Calculated properties

LaFe3Sn2 in P6/mmm was studied in WC, where its N(E) within ~0.2 eV of EF equals 1.021 states/eV per atom, its electron spin polarization in an energy window around EF equals -20.76 % and its highest spin magnetic moment among all atomic sites equals 2.335 μB.
Within Stillinger-Weber (force field), Cd6S2SeTe3 in Cm is found to have a G_VRH of 26.08 GPa and an E_Hill of 66.43 GPa.
SnGeSi6 in Pm (+1.5% [010] uniaxial strain) was studied in GFN1-xTB (tight binding), where its E_strain equals 1.631 meV/atom and its applied uniaxial stress (σ > 0 for tension) equals 1.448 GPa.
Within DFT-LDA, ScAgOSe in Pmm2 (P = 2 GPa) is found to have a N(E) within ~0.2 eV of EF of 0.266 states/eV per atom.